According to r²SCAN+rVV10, the etch step (*Si)3Si(OH) + HBr(g) → (*Si)3SiBr + H2O(g) (HBr replacing OH) on Si(111), with one OH on each top Si atom (1.15 nm² cell) has a change in the cell's outward dipole (after the step, with any gaseous product gone, from the surface before the step) of -0.16 e Å.
At the r²SCAN+rVV10 level, the etch step (*O)2SiF2 + CH2F2(g) → (*O)SiF3 + *OCH2F (CH2F2 breaking the Si-O back bond) on α-quartz SiO2(0001) with 9.7 geminal silanols per nm² (1.44 nm² cell) shows a change in the cell's outward dipole (with the products adsorbed, from the surface before the step) of -0.12 e Å.